Q: What does r2SCAN+rVV10 give for LiH2SI (space group #51)?
A: The V_zz at the Li nucleus is -0.046 ×10²¹ V/m², the (V_xx − V_yy)/V_zz at the Li site is 0.40, the absolute value of the nuclear quadrupole coupling constant of lithium is 0.044 MHz, the highest-frequency Li NQR line is 0.023 MHz, the V_zz at the H nucleus is 1.96 ×10²¹ V/m² and the (V_xx − V_yy)/V_zz at the H site is 0.14.

Task: estimate the r2SCAN meta-GGA result for Sr2MgAg (space group #123).
Answer: V_zz at the Sr nucleus 0.08 ×10²¹ V/m², (V_xx − V_yy)/V_zz at the Sr site 0.00, absolute value of the nuclear quadrupole coupling constant of strontium 0.592 MHz, highest-frequency Sr NQR line 0.099 MHz, V_zz at the Mg nucleus 0.12 ×10²¹ V/m² and (V_xx − V_yy)/V_zz at the Mg site 0.00